Compound; Symmetry; System; Method; Result
SnTa2O6; C2/c; -; r²SCANh; ε(0) 62.6
Cs2BiVO6; P212121, no. 19; -; r²SCAN; "theoretical density 4.83 g/cm3; formation energy ΔEcp relative to the most competing phases 99 meV atom⁻¹; E_coh 4.36 eV per atom"
TlAlSe2; I4/mcm; -; HSE06; "calculated minimum vertical gap between the valence and conduction bands 1.03 eV; bandgap calculated with spin–orbit coupling (SOC) 0.79 eV"
SnAl2Ga2O8; C2/m, no. 12; -; HSE06; calculated electronic band gap 4.62 eV
WSnLi2N4; Pmn21, no. 31; -; r²SCAN; formation enthalpy -0.53 eV per atom
Sn4Hg; P6/mmm, no. 191; -; r²SCAN; "spin polarization P of the electric current (P < 0 for minority spin) 0.00 %; smallest unscreened plasma frequency for any polarisation direction 8.02 eV; intraband plasma frequency maximised over crystal directions 8.79 eV; resistivity–mean free path product 9.5 10⁻¹⁶ Ω m²; ρλ along the best axis 9.1 10⁻¹⁶ Ω m²; highest ρλ among the transport axes 10.4 10⁻¹⁶ Ω m²"
Pd3CuO4; Pmna, no. 53; -; r²SCAN+U; formation enthalpy -0.71 eV per atom
MgCd2As2O8; P21/c; temperature: 300; Boltzmann equation in PET-MAD, on a structure that the potential relaxed and DFT didn't; "proportion of lattice thermal conductivity due to interband phonon tunnelling at 300 K (Boltzmann transport, machine-learned interatomic potential) 50.88 %; 4ph share of the total scattering rate of heat-carrying phonons at 300 K (phonon BTE with an ML potential) 17.8 %; Λ50 at 300 K (phonon BTE, MLIP) 4.1 nm; 300 K lattice thermal conductivity (LTC) along a from the Peierls–Boltzmann equation using a machine-learned potential 0.87 W/m-K; κL along b at 300 K (BTE, MLIP) 1.06 W/m-K; κph ∥ c (300 K, BTE, ML potential) 1.27 W/m-K"